PBEsol run on MgCd2ZnS4 [P3m1], -1.2% uniaxial strain along [11-20] finished: strain energy = 0.648 meV/atom, applied uniaxial stress (σ > 0 for tension) = -0.679 GPa
PBEsol run on 2H-germanium, +1% [11-20] uniaxial strain, lateral dimensions fixed finished: strain energy = 0.952 meV/atom, applied uniaxial stress (σ > 0 for tension) = 1.279 GPa